Simulation summary

AgAl5S8 (space group F-43m, #216)
functional: DFT-r2SCAN
formation energy from the elements: -1.12 eV per atom

Tl2Mo9S11 (space group R-3c)
functional: DFT-r2SCAN
formation energy from the elements: -0.76 eV per atom

TlBiO2 (space group I-4m2, #119)
functional: r²SCAN+rVV10
formation energy from the elements: -1.03 eV per atom

delta-RbPbI3
functional: r²SCAN+rVV10
formation energy from the elements: -1.15 eV per atom

La3ThN4 (space group Pm-3m, #221)
functional: DFT-r2SCAN
formation energy from the elements: -1.59 eV per atom

Fe2Ni5Si (space group P4/mmm, #123)
functional: DFT-r2SCAN
formation energy from the elements: -0.24 eV per atom

HoScCF2 (space group P3m1, #156)
functional: DFT-r2SCAN
formation energy from the elements: -2.68 eV per atom

Ca3BN3 (space group P4/mmm)
functional: DFT-r2SCAN
formation energy from the elements: -1.27 eV per atom

ErNiB4 (space group Pbam, #55)
functional: DFT-r2SCAN
formation energy from the elements: -0.61 eV per atom

Li3AuRe4O8F16 (space group Pmm2, #25)
functional: r²SCAN+rVV10
formation energy from the elements: -2.24 eV per atom

Ba2Sb (space group P63/mmc)
functional: r²SCAN+rVV10
formation energy from the elements: -1.00 eV per atom

SrMgF4 (space group Cmc21, #36)
functional: DFT-r2SCAN
formation energy from the elements: -4.04 eV per atom

K2Zn2O3 (space group P21/c, #14)
functional: DFT-r2SCAN
formation energy from the elements: -1.55 eV per atom

Na2HfCl6 (space group P21/c, #14)
functional: r²SCAN+rVV10
formation energy from the elements: -2.20 eV per atom
measured: Na2HfCl6 (phase not stated): formation enthalpy -1857 kJ/mol (298 K)

MoNiP (space group Pnma, #62)
functional: DFT-r2SCAN
formation energy from the elements: -0.55 eV per atom

Zr2PTe2 (space group P-3m1, #164)
functional: DFT-r2SCAN
formation energy from the elements: -1.28 eV per atom